First-principles data

Pb4S2SeTe (space group C2/m), (100) surface, 14.1 Å film / PBE / ionisation energy: 5.36 eV
Zn3SeTe2 (space group P3m1), (11-20) surface, 8.5 Å film / HSE06@PBE / ionisation energy: 5.87 eV
(0 0 1)-oriented MgNb₂O₅ surface (space group Cmcm, no. 63), 4.9 Å slab / PBE / ionisation energy: 5.21 eV
ordered WSe₁.₅S₀.₅ (space group Cm, no. 8), sheet, 1-layer slab / r2SCAN+D3(BJ) / ionisation energy: 5.39 eV
BiSb₃SeTe₅ (space group Cm, no. 8), sheet, 1-layer slab / PBE+D3(BJ) (remark: doubtful) / ionisation energy: 5.00 eV
(11-20)-oriented wurtzite CuCl surface (space group P6₃mc, no. 186), 7.7 Å slab / PBE / ionisation energy: 5.10 eV
(0 1 0)-oriented Ga₃AlN₂P₂ surface (space group Cm, no. 8), 3.5 Å slab / PBEsol / ionisation energy: 5.81 eV
(11-20)-oriented hexagonal-diamond Ge surface, 8.0 Å film with H-terminated surfaces / LDA / ionisation energy: 4.71 eV
(11-20)-oriented alpha-LiAlO₂ surface (space group R-3m, no. 166), 4.2 Å slab / r2SCAN / ionisation energy: 5.53 eV
(1 1 0)-oriented RbBr surface (space group Pm-3m, no. 221), 22.4 Å slab / LDA / ionisation energy: 5.44 eV
(1 0 1)-oriented YOCl surface (space group P4/nmm, no. 129), 9.9 Å slab / PBE / ionisation energy: 6.39 eV
(0 1 0)-oriented ordered Zr₀.₅Ti₀.₅O₂ surface (space group P2₁2₁2, no. 18), 10.3 Å slab / revPBE / ionisation energy: 6.60 eV
MgZnO2 (space group P3m1), (11-20) surface, 9.9 Å film / PBE0@PBE / ionisation energy: 7.66 eV
Ga2AlAs3 (space group Imm2), (010) surface, 6.1 Å film / PBE / ionisation energy: 5.23 eV
(11-20)-oriented YScInN₃ surface (space group P3m1, no. 156), 5.0 Å slab / PBE / ionisation energy: 3.59 eV
BiSbI6, sheet / LDA / ionisation energy: 6.32 eV
(1 0 0)-oriented SnO₂ surface (space group P4₂/nmc, no. 137), 10.8 Å slab / HSE06 / ionisation energy: 7.66 eV [measured: SnO2 (P42/mnm): ionisation energy 7.9 eV]
MgCdS2 (space group R3m), (11-20) surface, 6.1 Å film / r2SCAN / ionisation energy: 6.28 eV
ordered In₀.₅Ga₀.₅S, V_Ga⁰ defect in a sheet, supercell size: 36 atoms / HSE06 (remark: doubtful) / ionisation energy: 6.46 eV
CdTe, (110) film, ~9 Å thick / PBEsol+D3(BJ) / ionisation energy: 4.85 eV
PtSiSe₂TeS (space group Cm, no. 8), sheet, 1-layer slab / PBE+D3(BJ) (remark: doubtful) / ionisation energy: 5.72 eV
(11-20)-oriented MgGeO₃ ilmenite surface, 5.0 Å slab / PBEsol / ionisation energy: 6.88 eV
ZnGeBr₆ (space group R3, no. 146), sheet, 5 monolayers / PBE+D3(BJ) (remark: doubtful) / ionisation energy: 6.90 eV
rock-salt PbS (space group Fm-3m), (001) surface, 11.7 Å film / HSE06 / ionisation energy: 4.59 eV [measured: PbS (Fm-3m): ionisation energy 5 eV (photoemission threshold)]
GaTaC2 (space group R3m), (11-20) surface, 8.6 Å film / rev-vdW-DF2 / ionisation energy: 4.55 eV
HfO2 (space group P42/nmc), (100) surface, 12.4 Å film / PBEsol / ionisation energy: 5.44 eV
(0 0 1)-oriented theta-Al₂O₃ surface, 16.4 Å slab / PBEsol / ionisation energy: 6.63 eV
InTe (space group P6₃/mmc, no. 194), sheet, 3 monolayers / PBE+D3(BJ) / ionisation energy: 4.89 eV
InGaAl2N4 (space group I-4), (100) surface, 11.3 Å film / LDA / ionisation energy: 4.97 eV
BiSbSe₂Te (space group R3m, no. 160), sheet, 1-layer slab / optB86b-vdW / ionisation energy: 5.73 eV
(0 1 0)-oriented InAl₂GaAs₃Sb surface (space group Cm, no. 8), 4.2 Å slab / PBEsol / ionisation energy: 5.29 eV
In2AlSb3 (space group I-4m2), (100) surface, 9.1 Å film / PBEsol+D3(BJ) / ionisation energy: 4.57 eV